{"formula": "gaseous BCl(NMe2)2", "case": "name: chlorobis(dimethylamino)borane", "xc": "G0W0@ωB97X-D3(BJ)//ωB97X-D3(BJ)", "ionisation energy of occupied level 1, counted from the highest, degenerate levels grouped [eV]": 8.5, "ionisation energy of occupied level 2, counted from the highest, degenerate levels grouped [eV]": 9.7, "ionisation energy of occupied level 3, counted from the highest, degenerate levels grouped [eV]": 11.1, "ionisation energy of occupied level 4, counted from the highest, degenerate levels grouped [eV]": 11.8, "ionisation energy of occupied level 5, counted from the highest, degenerate levels grouped [eV]": 12.8, "ionisation energy of occupied level 6, counted from the highest, degenerate levels grouped [eV]": 13.2}